Calculated properties

gas-phase dissociative ionization e⁻ + SiMe2(NHSiMe3) → SiMe2 + NHSiMe3⁺ (rearranged) + 2 e⁻ by PBE0-D3(BJ)//ωB97X-D3(BJ) (remark: not checked against measurements) -> thermochemical threshold energy at 0 K 9.44 eV